First-principles data

aminated monoclinic HfO₂(001) with 3.8 × 10¹⁴ cm⁻² bridging NH₂ and 3.8 × 10¹⁴ cm⁻² bridging OH, Cl atom (bonded to Hf of the surface; accepting an H bond from N, accepting an H bond from O) of reacted HCl (split into Cl (on Hf) and H (on O)), coverage = 0.95/nm2 by HSE06 ΔSCF on r2SCAN+rVV10 geometries (remark: its lab check passed, but had no case like this; the surface is metastable, as it has a lower form; other products may be lower) => core-level Cl 2p3/2 binding energy (from the vacuum level of the adsorbate-free surface, calibrated to one measured line) 202.26 eV